gallium arsenide (GaAs) (space group F$\bar{4}$3m), phosphorus on the arsenic site at the undissociated screw dislocation, Burgers vector 1/2⟨110⟩, line along ⟨110⟩, core structure: glide set, reconstructed with a double period, one defect per 16.0 Å of line; r2SCAN meta-GGA; nearest-neighbor distance of P in bulk, q = 0: 2.39 Å; Lowdin charge of P, bulk defect in charge state 0: -0.07 e; defect-induced volume change upon relaxation in the bulk, charge 0: -5.4 Å³